Relaxed structures from a DFT study of an adlayer of atomic N on Al/Cu-terminated η2-CuAl(001) (axes b < c < a)

They can include metastable forms and reference structures, such as a clean host or a free molecule. Learned potentials proposed many of the starting structures, and made any amorphous part.

A slab (Al60Cu55N5), relaxed in rev-vdW-DF2 with the first 80 atoms held:
120
Lattice="11.861 0 0 -5.7262 10.3872 0 0 0 25" pbc="T T F"
Al 3.222 1.439 6
Cu 5.719 1.651 6.026
Al -0.295 3.516 6
Cu 2.202 3.728 6.026
Al 8.048 5.594 6
Cu -1.315 5.806 6.026
Al 4.531 7.671 6
Cu 7.028 7.883 6.026
Al 1.013 9.749 6
Cu 3.511 9.961 6.026
Al 8.217 1.863 6.053
Al 4.699 3.94 6.053
Al 1.182 6.018 6.053
Al -2.335 8.095 6.053
Al 6.008 10.173 6.053
Cu 1.074 1.818 7.314
Cu 9.417 3.895 7.314
Cu 5.9 5.973 7.314
Cu 2.382 8.05 7.314
Cu -1.135 10.128 7.314
Cu 10.333 1.429 7.399
Cu 6.815 3.507 7.399
Cu 3.298 5.584 7.399
Cu -0.219 7.662 7.399
Cu -3.737 9.739 7.399
Al 5.745 1.694 8.638
Al 2.228 3.772 8.638
Al -1.29 5.849 8.638
Al 7.054 7.926 8.638
Al 3.536 10.004 8.638
Al 2.954 0.985 8.86
Al -0.563 3.063 8.86
Al 7.78 5.14 8.86
Al 4.263 7.217 8.86
Al 0.745 9.295 8.86
Al 0.163 0.276 9.083
Al 8.507 2.353 9.083
Al 4.989 4.431 9.083
Al 1.472 6.508 9.083
Al -2.046 8.586 9.083
Cu 7.436 0.541 10.321
Cu 3.919 2.618 10.321
Cu 0.401 4.696 10.321
Cu -3.116 6.773 10.321
Cu 5.227 8.851 10.321
Cu 4.834 0.152 10.406
Cu 1.317 2.229 10.406
Cu -2.201 4.307 10.406
Cu 6.143 6.384 10.406
Cu 2.625 8.462 10.406
Al 9.552 0.107 11.668
Cu 0.189 0.319 11.694
Al 2.686 0.531 11.72
Al 6.035 2.185 11.668
Cu 8.532 2.397 11.694
Al -0.832 2.608 11.72
Al 2.517 4.262 11.668
Cu 5.015 4.474 11.694
Al 7.512 4.686 11.72
Al -1 6.34 11.668
Cu 1.497 6.551 11.694
Al 3.995 6.763 11.72
Al -4.518 8.417 11.668
Cu -2.02 8.629 11.694
Al 0.477 8.841 11.72
Cu 7.404 0.486 12.982
Cu 3.886 2.564 12.982
Cu 0.369 4.641 12.982
Cu -3.148 6.718 12.982
Cu 5.195 8.796 12.982
Cu 4.802 0.097 13.067
Cu 1.284 2.175 13.067
Cu -2.233 4.252 13.067
Cu 6.111 6.33 13.067
Cu 2.593 8.407 13.067
Al 0.214 0.362 14.305
Al 8.557 2.44 14.305
Al 5.04 4.517 14.305
Al 1.523 6.595 14.305
Al -1.995 8.672 14.305
Al 5.747 1.768 14.494
Al 2.296 3.82 14.512
Al 7.079 8.023 14.506
Al 3.594 10.05 14.51
Al -1.344 5.79 14.618
Al -0.5 3.042 14.711
Al 0.777 9.365 14.718
Al 2.994 1.03 14.841
Al 7.747 5.193 14.752
Al 4.288 7.232 14.785
Cu -0.313 7.527 15.835
Cu 7.663 0.968 16.056
Cu 10.214 1.267 16.078
Cu 4.102 3.007 16.125
Cu 6.65 3.373 16.072
Cu 0.61 5.092 16.064
Cu -2.934 7.164 16.059
Cu -3.768 9.549 16.126
Cu 3.1 5.433 16.166
Cu 5.476 9.26 16.2
Cu -0.769 3.349 17.097
Al 5.319 5.128 17.177
Cu 0.861 9.49 17.178
Al 0.439 0.879 17.265
Al 5.553 1.389 17.294
Al 1.913 3.452 17.339
Cu 7.832 5.256 17.287
Cu 4.192 7.359 17.305
Al 6.79 7.522 17.327
Al 8.657 2.763 17.4
Al 3.334 9.737 17.37
Al -1.48 5.686 17.604
Cu 3.127 0.839 17.825
Al 1.27 6.942 17.774
Al -1.58 8.641 17.765
N 2.472 8.275 18.02
N 9.462 4.206 18.124
N -0.906 10.297 18.078
N 1.589 1.897 18.203
N -0.548 7.14 18.241

A slab (Al60Cu55N5), relaxed in rev-vdW-DF2 with the first 80 atoms held:
120
Lattice="11.861 0 0 -5.7262 10.3872 0 0 0 25" pbc="T T F"
Al 3.222 1.439 6
Cu 5.719 1.651 6.026
Al -0.295 3.516 6
Cu 2.202 3.728 6.026
Al 8.048 5.594 6
Cu -1.315 5.806 6.026
Al 4.531 7.671 6
Cu 7.028 7.883 6.026
Al 1.013 9.749 6
Cu 3.511 9.961 6.026
Al 8.217 1.863 6.053
Al 4.699 3.94 6.053
Al 1.182 6.018 6.053
Al -2.335 8.095 6.053
Al 6.008 10.173 6.053
Cu 1.074 1.818 7.314
Cu 9.417 3.895 7.314
Cu 5.9 5.973 7.314
Cu 2.382 8.05 7.314
Cu -1.135 10.128 7.314
Cu 10.333 1.429 7.399
Cu 6.815 3.507 7.399
Cu 3.298 5.584 7.399
Cu -0.219 7.662 7.399
Cu -3.737 9.739 7.399
Al 5.745 1.694 8.638
Al 2.228 3.772 8.638
Al -1.29 5.849 8.638
Al 7.054 7.926 8.638
Al 3.536 10.004 8.638
Al 2.954 0.985 8.86
Al -0.563 3.063 8.86
Al 7.78 5.14 8.86
Al 4.263 7.217 8.86
Al 0.745 9.295 8.86
Al 0.163 0.276 9.083
Al 8.507 2.353 9.083
Al 4.989 4.431 9.083
Al 1.472 6.508 9.083
Al -2.046 8.586 9.083
Cu 7.436 0.541 10.321
Cu 3.919 2.618 10.321
Cu 0.401 4.696 10.321
Cu -3.116 6.773 10.321
Cu 5.227 8.851 10.321
Cu 4.834 0.152 10.406
Cu 1.317 2.229 10.406
Cu -2.201 4.307 10.406
Cu 6.143 6.384 10.406
Cu 2.625 8.462 10.406
Al 9.552 0.107 11.668
Cu 0.189 0.319 11.694
Al 2.686 0.531 11.72
Al 6.035 2.185 11.668
Cu 8.532 2.397 11.694
Al -0.832 2.608 11.72
Al 2.517 4.262 11.668
Cu 5.015 4.474 11.694
Al 7.512 4.686 11.72
Al -1 6.34 11.668
Cu 1.497 6.551 11.694
Al 3.995 6.763 11.72
Al -4.518 8.417 11.668
Cu -2.02 8.629 11.694
Al 0.477 8.841 11.72
Cu 7.404 0.486 12.982
Cu 3.886 2.564 12.982
Cu 0.369 4.641 12.982
Cu -3.148 6.718 12.982
Cu 5.195 8.796 12.982
Cu 4.802 0.097 13.067
Cu 1.284 2.175 13.067
Cu -2.233 4.252 13.067
Cu 6.111 6.33 13.067
Cu 2.593 8.407 13.067
Al 0.214 0.362 14.305
Al 8.557 2.44 14.305
Al 5.04 4.517 14.305
Al 1.523 6.595 14.305
Al -1.995 8.672 14.305
Al 2.286 3.858 14.514
Al 5.644 1.735 14.626
Al -1.25 5.795 14.571
Al 7.059 7.928 14.556
Al 3.551 10.036 14.571
Al 2.914 1.063 14.692
Al 7.835 5.163 14.709
Al 4.275 7.249 14.744
Al -0.509 3.044 14.772
Al 0.727 9.314 14.757
Cu 7.585 0.898 15.859
Cu -3.731 9.569 15.879
Cu 6.732 3.415 15.972
Cu -2.926 7.103 16.03
Cu -0.337 7.453 16.023
Cu 5.419 9.246 16.011
Cu 3.231 5.444 16.074
Cu 10.346 1.204 16.159
Cu 0.642 5.003 16.229
Cu 4.315 3.161 16.372
Cu 3.378 1.077 17.078
Al 1.965 3.094 17.203
Cu 7.85 5.234 17.224
Al 5.426 5.292 17.2
Al 1.823 7.06 17.232
Cu -0.538 3.108 17.34
Cu 4.286 7.508 17.291
Cu 0.623 9.31 17.29
Al 8.751 2.827 17.422
Al 0.725 0.546 17.521
Al -1.522 5.508 17.535
Al 6.875 7.803 17.487
N -1.558 7.346 17.701
Al 5.918 1.439 17.776
Al 3.097 10.214 17.763
N 2.539 8.511 18.027
Al -2.152 9.044 18.045
N 4.803 0.012 18.063
N 7.77 1.356 18.129
N -4.027 9.356 18.082

A slab (Al60Cu55N5), relaxed in rev-vdW-DF2 with the first 80 atoms held:
120
Lattice="11.861 0 0 -5.7262 10.3872 0 0 0 25" pbc="T T F"
Al 3.222 1.439 6
Cu 5.719 1.651 6.026
Al -0.295 3.516 6
Cu 2.202 3.728 6.026
Al 8.048 5.594 6
Cu -1.315 5.806 6.026
Al 4.531 7.671 6
Cu 7.028 7.883 6.026
Al 1.013 9.749 6
Cu 3.511 9.961 6.026
Al 8.217 1.863 6.053
Al 4.699 3.94 6.053
Al 1.182 6.018 6.053
Al -2.335 8.095 6.053
Al 6.008 10.173 6.053
Cu 1.074 1.818 7.314
Cu 9.417 3.895 7.314
Cu 5.9 5.973 7.314
Cu 2.382 8.05 7.314
Cu -1.135 10.128 7.314
Cu 10.333 1.429 7.399
Cu 6.815 3.507 7.399
Cu 3.298 5.584 7.399
Cu -0.219 7.662 7.399
Cu -3.737 9.739 7.399
Al 5.745 1.694 8.638
Al 2.228 3.772 8.638
Al -1.29 5.849 8.638
Al 7.054 7.926 8.638
Al 3.536 10.004 8.638
Al 2.954 0.985 8.86
Al -0.563 3.063 8.86
Al 7.78 5.14 8.86
Al 4.263 7.217 8.86
Al 0.745 9.295 8.86
Al 0.163 0.276 9.083
Al 8.507 2.353 9.083
Al 4.989 4.431 9.083
Al 1.472 6.508 9.083
Al -2.046 8.586 9.083
Cu 7.436 0.541 10.321
Cu 3.919 2.618 10.321
Cu 0.401 4.696 10.321
Cu -3.116 6.773 10.321
Cu 5.227 8.851 10.321
Cu 4.834 0.152 10.406
Cu 1.317 2.229 10.406
Cu -2.201 4.307 10.406
Cu 6.143 6.384 10.406
Cu 2.625 8.462 10.406
Al 9.552 0.107 11.668
Cu 0.189 0.319 11.694
Al 2.686 0.531 11.72
Al 6.035 2.185 11.668
Cu 8.532 2.397 11.694
Al -0.832 2.608 11.72
Al 2.517 4.262 11.668
Cu 5.015 4.474 11.694
Al 7.512 4.686 11.72
Al -1 6.34 11.668
Cu 1.497 6.551 11.694
Al 3.995 6.763 11.72
Al -4.518 8.417 11.668
Cu -2.02 8.629 11.694
Al 0.477 8.841 11.72
Cu 7.404 0.486 12.982
Cu 3.886 2.564 12.982
Cu 0.369 4.641 12.982
Cu -3.148 6.718 12.982
Cu 5.195 8.796 12.982
Cu 4.802 0.097 13.067
Cu 1.284 2.175 13.067
Cu -2.233 4.252 13.067
Cu 6.111 6.33 13.067
Cu 2.593 8.407 13.067
Al 0.214 0.362 14.305
Al 8.557 2.44 14.305
Al 5.04 4.517 14.305
Al 1.523 6.595 14.305
Al -1.995 8.672 14.305
Al 5.782 1.784 14.529
Al -1.296 5.893 14.55
Al 3.553 10.073 14.496
Al 2.271 3.748 14.582
Al 7.068 7.884 14.567
Al -0.594 3.036 14.697
Al 4.253 7.231 14.739
Al 0.782 9.326 14.749
Al 3.051 1.069 14.827
Al 7.811 5.171 14.762
Cu -3.84 9.609 15.838
Cu 0.602 5.004 15.855
Cu 3.191 5.433 16.037
Cu -0.37 7.55 16.016
Cu 5.397 9.17 15.99
Cu 6.78 3.382 16.147
Cu -2.817 7.151 16.146
Cu 7.648 0.965 16.169
Cu 10.248 1.077 16.216
Cu 4.165 3.15 16.201
Cu -0.357 2.9 17.123
Al 9.075 3.107 17.102
Al 5.46 5.208 17.153
Cu 0.447 9.5 17.181
Cu 7.997 5.331 17.315
Cu 4.328 7.312 17.311
Cu 3.048 1.392 17.45
Al 5.57 1.502 17.415
Al 3.146 9.637 17.355
Al 6.904 7.712 17.47
Al -1.167 5.453 17.571
Al 1.457 7.009 17.646
Al 0.596 0.482 17.7
Al -2.26 9.124 17.738
Al 1.88 3.899 17.776
N 1.293 2.162 18.01
N 4.571 0.134 18.075
N 0.694 5.355 18.133
N -4.124 9.312 18.073
N 2.778 8.106 18.223

A slab (Al60Cu55N8), relaxed in rev-vdW-DF2 with the first 80 atoms held:
123
Lattice="11.861 0 0 -5.7262 10.3872 0 0 0 25" pbc="T T F"
Al 3.222 1.439 6
Cu 5.719 1.651 6.026
Al -0.295 3.516 6
Cu 2.202 3.728 6.026
Al 8.048 5.594 6
Cu -1.315 5.806 6.026
Al 4.531 7.671 6
Cu 7.028 7.883 6.026
Al 1.013 9.749 6
Cu 3.511 9.961 6.026
Al 8.217 1.863 6.053
Al 4.699 3.94 6.053
Al 1.182 6.018 6.053
Al -2.335 8.095 6.053
Al 6.008 10.173 6.053
Cu 1.074 1.818 7.314
Cu 9.417 3.895 7.314
Cu 5.9 5.973 7.314
Cu 2.382 8.05 7.314
Cu -1.135 10.128 7.314
Cu 10.333 1.429 7.399
Cu 6.815 3.507 7.399
Cu 3.298 5.584 7.399
Cu -0.219 7.662 7.399
Cu -3.737 9.739 7.399
Al 5.745 1.694 8.638
Al 2.228 3.772 8.638
Al -1.29 5.849 8.638
Al 7.054 7.926 8.638
Al 3.536 10.004 8.638
Al 2.954 0.985 8.86
Al -0.563 3.063 8.86
Al 7.78 5.14 8.86
Al 4.263 7.217 8.86
Al 0.745 9.295 8.86
Al 0.163 0.276 9.083
Al 8.507 2.353 9.083
Al 4.989 4.431 9.083
Al 1.472 6.508 9.083
Al -2.046 8.586 9.083
Cu 7.436 0.541 10.321
Cu 3.919 2.618 10.321
Cu 0.401 4.696 10.321
Cu -3.116 6.773 10.321
Cu 5.227 8.851 10.321
Cu 4.834 0.152 10.406
Cu 1.317 2.229 10.406
Cu -2.201 4.307 10.406
Cu 6.143 6.384 10.406
Cu 2.625 8.462 10.406
Al 9.552 0.107 11.668
Cu 0.189 0.319 11.694
Al 2.686 0.531 11.72
Al 6.035 2.185 11.668
Cu 8.532 2.397 11.694
Al -0.832 2.608 11.72
Al 2.517 4.262 11.668
Cu 5.015 4.474 11.694
Al 7.512 4.686 11.72
Al -1 6.34 11.668
Cu 1.497 6.551 11.694
Al 3.995 6.763 11.72
Al -4.518 8.417 11.668
Cu -2.02 8.629 11.694
Al 0.477 8.841 11.72
Cu 7.404 0.486 12.982
Cu 3.886 2.564 12.982
Cu 0.369 4.641 12.982
Cu -3.148 6.718 12.982
Cu 5.195 8.796 12.982
Cu 4.802 0.097 13.067
Cu 1.284 2.175 13.067
Cu -2.233 4.252 13.067
Cu 6.111 6.33 13.067
Cu 2.593 8.407 13.067
Al 0.214 0.362 14.305
Al 8.557 2.44 14.305
Al 5.04 4.517 14.305
Al 1.523 6.595 14.305
Al -1.995 8.672 14.305
Al 5.699 1.729 14.627
Al 2.275 3.767 14.6
Al -1.242 5.797 14.553
Al 6.985 7.958 14.579
Al 3.564 9.982 14.564
Al 7.772 5.118 14.663
Al 0.767 9.305 14.678
Al 2.978 1.049 14.784
Al -0.537 3.072 14.789
Al 4.252 7.244 14.779
Cu -2.947 7.039 15.795
Cu 7.693 0.886 15.897
Cu -0.414 7.548 15.934
Cu 10.319 1.202 16.039
Cu 6.708 3.428 16.043
Cu -3.724 9.55 15.959
Cu 0.522 5.022 16.105
Cu 3.124 5.474 16.093
Cu 5.434 9.15 16.148
Cu 4.249 3.156 16.314
Al 5.423 5.395 17.109
Cu 0.719 9.45 17.094
Cu 7.919 5.262 17.224
Cu 3.217 1.186 17.349
Cu -0.414 2.956 17.311
Cu 3.913 7.501 17.259
Al 8.819 2.842 17.417
Al -1.542 5.721 17.508
Al 7.135 7.646 17.477
Al 6.011 1.489 17.736
Al 2.15 3.578 17.673
N 1.678 5.351 17.77
N 5.029 10.349 17.765
N 4.83 0.104 17.97
Al 0.704 0.291 18.044
Al -1.86 8.934 18.039
N 7.878 1.319 18.108
N 1.31 2.012 18.056
Al 1.161 7.089 18.098
N -0.747 7.354 18.122
N 2.358 8.484 18.084
N -3.792 9.178 18.127
Al 3.2 10.123 18.057

A slab (Al60Cu55N8), relaxed in rev-vdW-DF2 with the first 80 atoms held:
123
Lattice="11.861 0 0 -5.7262 10.3872 0 0 0 25" pbc="T T F"
Al 3.222 1.439 6
Cu 5.719 1.651 6.026
Al -0.295 3.516 6
Cu 2.202 3.728 6.026
Al 8.048 5.594 6
Cu -1.315 5.806 6.026
Al 4.531 7.671 6
Cu 7.028 7.883 6.026
Al 1.013 9.749 6
Cu 3.511 9.961 6.026
Al 8.217 1.863 6.053
Al 4.699 3.94 6.053
Al 1.182 6.018 6.053
Al -2.335 8.095 6.053
Al 6.008 10.173 6.053
Cu 1.074 1.818 7.314
Cu 9.417 3.895 7.314
Cu 5.9 5.973 7.314
Cu 2.382 8.05 7.314
Cu -1.135 10.128 7.314
Cu 10.333 1.429 7.399
Cu 6.815 3.507 7.399
Cu 3.298 5.584 7.399
Cu -0.219 7.662 7.399
Cu -3.737 9.739 7.399
Al 5.745 1.694 8.638
Al 2.228 3.772 8.638
Al -1.29 5.849 8.638
Al 7.054 7.926 8.638
Al 3.536 10.004 8.638
Al 2.954 0.985 8.86
Al -0.563 3.063 8.86
Al 7.78 5.14 8.86
Al 4.263 7.217 8.86
Al 0.745 9.295 8.86
Al 0.163 0.276 9.083
Al 8.507 2.353 9.083
Al 4.989 4.431 9.083
Al 1.472 6.508 9.083
Al -2.046 8.586 9.083
Cu 7.436 0.541 10.321
Cu 3.919 2.618 10.321
Cu 0.401 4.696 10.321
Cu -3.116 6.773 10.321
Cu 5.227 8.851 10.321
Cu 4.834 0.152 10.406
Cu 1.317 2.229 10.406
Cu -2.201 4.307 10.406
Cu 6.143 6.384 10.406
Cu 2.625 8.462 10.406
Al 9.552 0.107 11.668
Cu 0.189 0.319 11.694
Al 2.686 0.531 11.72
Al 6.035 2.185 11.668
Cu 8.532 2.397 11.694
Al -0.832 2.608 11.72
Al 2.517 4.262 11.668
Cu 5.015 4.474 11.694
Al 7.512 4.686 11.72
Al -1 6.34 11.668
Cu 1.497 6.551 11.694
Al 3.995 6.763 11.72
Al -4.518 8.417 11.668
Cu -2.02 8.629 11.694
Al 0.477 8.841 11.72
Cu 7.404 0.486 12.982
Cu 3.886 2.564 12.982
Cu 0.369 4.641 12.982
Cu -3.148 6.718 12.982
Cu 5.195 8.796 12.982
Cu 4.802 0.097 13.067
Cu 1.284 2.175 13.067
Cu -2.233 4.252 13.067
Cu 6.111 6.33 13.067
Cu 2.593 8.407 13.067
Al 0.214 0.362 14.305
Al 8.557 2.44 14.305
Al 5.04 4.517 14.305
Al 1.523 6.595 14.305
Al -1.995 8.672 14.305
Al 2.284 3.867 14.492
Al 2.869 1.023 14.596
Al -1.24 5.77 14.587
Al 7.055 7.95 14.584
Al 3.522 9.993 14.564
Al 5.617 1.703 14.687
Al 7.827 5.184 14.717
Al -0.478 3.075 14.834
Al 4.266 7.23 14.755
Al 0.752 9.328 14.779
Cu 7.639 0.866 15.921
Cu 10.29 1.253 16.038
Cu 6.806 3.381 15.955
Cu -2.881 7.102 16.008
Cu -0.319 7.494 15.973
Cu 5.402 9.198 16.035
Cu -3.777 9.619 15.963
Cu 3.283 5.347 16.111
Cu 0.688 4.988 16.181
Cu 4.502 3.153 16.589
Cu 3.796 0.87 16.73
Al 2.186 2.984 17.168
Cu 7.97 5.186 17.245
Al 5.554 5.306 17.189
Al 1.8 6.886 17.327
Cu 4.27 7.407 17.286
Al 8.67 2.711 17.526
Al 6.96 7.726 17.473
Cu 0.698 9.179 17.477
Al -1.245 5.612 17.627
N 10.658 0.013 17.671
Cu -0.592 3.137 17.687
N -1.595 7.385 17.666
Al 5.987 1.387 17.904
Al 0.553 0.382 18.045
N 2.508 8.39 18.039
Al 3.174 10.085 18.038
N 0.963 2.128 18.136
N -2.267 4.178 18.081
Al -2.159 9.06 18.089
N -4.021 9.289 18.139
N -0.822 10.309 18.117
N 7.814 1.22 18.242

A slab (Al60Cu55N8), relaxed in rev-vdW-DF2 with the first 80 atoms held:
123
Lattice="11.861 0 0 -5.7262 10.3872 0 0 0 25" pbc="T T F"
Al 3.222 1.439 6
Cu 5.719 1.651 6.026
Al -0.295 3.516 6
Cu 2.202 3.728 6.026
Al 8.048 5.594 6
Cu -1.315 5.806 6.026
Al 4.531 7.671 6
Cu 7.028 7.883 6.026
Al 1.013 9.749 6
Cu 3.511 9.961 6.026
Al 8.217 1.863 6.053
Al 4.699 3.94 6.053
Al 1.182 6.018 6.053
Al -2.335 8.095 6.053
Al 6.008 10.173 6.053
Cu 1.074 1.818 7.314
Cu 9.417 3.895 7.314
Cu 5.9 5.973 7.314
Cu 2.382 8.05 7.314
Cu -1.135 10.128 7.314
Cu 10.333 1.429 7.399
Cu 6.815 3.507 7.399
Cu 3.298 5.584 7.399
Cu -0.219 7.662 7.399
Cu -3.737 9.739 7.399
Al 5.745 1.694 8.638
Al 2.228 3.772 8.638
Al -1.29 5.849 8.638
Al 7.054 7.926 8.638
Al 3.536 10.004 8.638
Al 2.954 0.985 8.86
Al -0.563 3.063 8.86
Al 7.78 5.14 8.86
Al 4.263 7.217 8.86
Al 0.745 9.295 8.86
Al 0.163 0.276 9.083
Al 8.507 2.353 9.083
Al 4.989 4.431 9.083
Al 1.472 6.508 9.083
Al -2.046 8.586 9.083
Cu 7.436 0.541 10.321
Cu 3.919 2.618 10.321
Cu 0.401 4.696 10.321
Cu -3.116 6.773 10.321
Cu 5.227 8.851 10.321
Cu 4.834 0.152 10.406
Cu 1.317 2.229 10.406
Cu -2.201 4.307 10.406
Cu 6.143 6.384 10.406
Cu 2.625 8.462 10.406
Al 9.552 0.107 11.668
Cu 0.189 0.319 11.694
Al 2.686 0.531 11.72
Al 6.035 2.185 11.668
Cu 8.532 2.397 11.694
Al -0.832 2.608 11.72
Al 2.517 4.262 11.668
Cu 5.015 4.474 11.694
Al 7.512 4.686 11.72
Al -1 6.34 11.668
Cu 1.497 6.551 11.694
Al 3.995 6.763 11.72
Al -4.518 8.417 11.668
Cu -2.02 8.629 11.694
Al 0.477 8.841 11.72
Cu 7.404 0.486 12.982
Cu 3.886 2.564 12.982
Cu 0.369 4.641 12.982
Cu -3.148 6.718 12.982
Cu 5.195 8.796 12.982
Cu 4.802 0.097 13.067
Cu 1.284 2.175 13.067
Cu -2.233 4.252 13.067
Cu 6.111 6.33 13.067
Cu 2.593 8.407 13.067
Al 0.214 0.362 14.305
Al 8.557 2.44 14.305
Al 5.04 4.517 14.305
Al 1.523 6.595 14.305
Al -1.995 8.672 14.305
Al 5.697 1.735 14.605
Al 2.317 3.736 14.594
Al -1.301 5.838 14.564
Al 7.032 7.927 14.573
Al 3.515 9.959 14.556
Al -0.541 3.056 14.739
Al 7.791 5.168 14.727
Al 2.999 1.055 14.796
Al 4.28 7.253 14.755
Al 0.732 9.286 14.767
Cu 7.633 0.853 15.899
Cu 0.631 4.998 15.857
Cu -3.854 9.626 15.886
Cu 10.24 1.214 15.958
Cu 6.707 3.404 16.031
Cu 3.242 5.436 16.029
Cu -2.874 7.114 16.049
Cu -0.441 7.474 16.092
Cu 5.402 9.206 16.087
Cu 4.228 3.152 16.338
Al 5.494 5.282 17.168
Cu -0.495 2.902 17.304
Cu 8.019 5.22 17.267
Cu 4.207 7.408 17.295
Cu 0.637 9.254 17.319
Cu 3.125 1.308 17.464
Al 8.664 2.752 17.51
Al 6.986 7.699 17.483
Al 1.693 6.92 17.553
Al -2.095 9.088 17.649
N 10.694 0.184 17.707
Al 5.953 1.451 17.712
Al 1.922 3.809 17.748
Al -0.95 5.492 17.75
N 4.726 0.13 17.97
Al 0.628 0.414 18.014
N 1.319 2.106 18.018
N -2.104 4.116 17.988
N 2.553 8.443 18.063
N -3.962 9.289 18.059
Al 3.206 10.135 18.051
N 7.781 1.24 18.171
N 0.896 5.343 18.172

A slab (Al60Cu55N10), relaxed in rev-vdW-DF2 with the first 80 atoms held:
125
Lattice="11.861 0 0 -5.7262 10.3872 0 0 0 25" pbc="T T F"
Al 3.222 1.439 6
Cu 5.719 1.651 6.026
Al -0.295 3.516 6
Cu 2.202 3.728 6.026
Al 8.048 5.594 6
Cu -1.315 5.806 6.026
Al 4.531 7.671 6
Cu 7.028 7.883 6.026
Al 1.013 9.749 6
Cu 3.511 9.961 6.026
Al 8.217 1.863 6.053
Al 4.699 3.94 6.053
Al 1.182 6.018 6.053
Al -2.335 8.095 6.053
Al 6.008 10.173 6.053
Cu 1.074 1.818 7.314
Cu 9.417 3.895 7.314
Cu 5.9 5.973 7.314
Cu 2.382 8.05 7.314
Cu -1.135 10.128 7.314
Cu 10.333 1.429 7.399
Cu 6.815 3.507 7.399
Cu 3.298 5.584 7.399
Cu -0.219 7.662 7.399
Cu -3.737 9.739 7.399
Al 5.745 1.694 8.638
Al 2.228 3.772 8.638
Al -1.29 5.849 8.638
Al 7.054 7.926 8.638
Al 3.536 10.004 8.638
Al 2.954 0.985 8.86
Al -0.563 3.063 8.86
Al 7.78 5.14 8.86
Al 4.263 7.217 8.86
Al 0.745 9.295 8.86
Al 0.163 0.276 9.083
Al 8.507 2.353 9.083
Al 4.989 4.431 9.083
Al 1.472 6.508 9.083
Al -2.046 8.586 9.083
Cu 7.436 0.541 10.321
Cu 3.919 2.618 10.321
Cu 0.401 4.696 10.321
Cu -3.116 6.773 10.321
Cu 5.227 8.851 10.321
Cu 4.834 0.152 10.406
Cu 1.317 2.229 10.406
Cu -2.201 4.307 10.406
Cu 6.143 6.384 10.406
Cu 2.625 8.462 10.406
Al 9.552 0.107 11.668
Cu 0.189 0.319 11.694
Al 2.686 0.531 11.72
Al 6.035 2.185 11.668
Cu 8.532 2.397 11.694
Al -0.832 2.608 11.72
Al 2.517 4.262 11.668
Cu 5.015 4.474 11.694
Al 7.512 4.686 11.72
Al -1 6.34 11.668
Cu 1.497 6.551 11.694
Al 3.995 6.763 11.72
Al -4.518 8.417 11.668
Cu -2.02 8.629 11.694
Al 0.477 8.841 11.72
Cu 7.404 0.486 12.982
Cu 3.886 2.564 12.982
Cu 0.369 4.641 12.982
Cu -3.148 6.718 12.982
Cu 5.195 8.796 12.982
Cu 4.802 0.097 13.067
Cu 1.284 2.175 13.067
Cu -2.233 4.252 13.067
Cu 6.111 6.33 13.067
Cu 2.593 8.407 13.067
Al 0.214 0.362 14.305
Al 8.557 2.44 14.305
Al 5.04 4.517 14.305
Al 1.523 6.595 14.305
Al -1.995 8.672 14.305
Al 3.543 9.968 14.55
Al 5.681 1.728 14.623
Al 2.273 3.736 14.606
Al -1.291 5.751 14.619
Al 6.966 7.975 14.564
Al 7.738 5.132 14.663
Al 0.744 9.284 14.664
Al 2.978 1.038 14.796
Al -0.512 3.057 14.79
Al 4.261 7.276 14.798
Cu -2.968 7.078 15.822
Cu 7.675 0.873 15.882
Cu 10.274 1.194 16
Cu 6.763 3.34 16.043
Cu 0.656 5.054 15.972
Cu 3.252 5.436 15.994
Cu -0.447 7.504 15.983
Cu -3.766 9.542 15.962
Cu 5.376 9.172 16.121
Cu 4.211 3.158 16.367
Cu 8.347 5.079 17.05
Cu 0.712 9.429 17.063
Al 5.554 5.08 17.207
Cu 3.141 1.193 17.393
Cu -0.438 2.862 17.381
Al 8.735 2.69 17.574
Cu 3.983 7.45 17.633
Al 7.2 7.578 17.557
Al 1.998 3.718 17.725
N 10.722 0 17.751
Al 6.004 1.447 17.758
N 4.768 0.119 17.938
Al 0.676 0.287 18.036
N 1.338 2.009 18
Al -0.948 5.508 18.009
N 5.68 6.688 17.997
Al -1.906 8.936 18.029
N -2.018 4.047 18.066
N 0.964 5.246 18.134
N 2.361 8.433 18.093
N -3.822 9.187 18.135
Al 3.185 10.086 18.072
Al 1.116 7.116 18.164
N -0.793 7.401 18.17
N 7.82 1.219 18.252
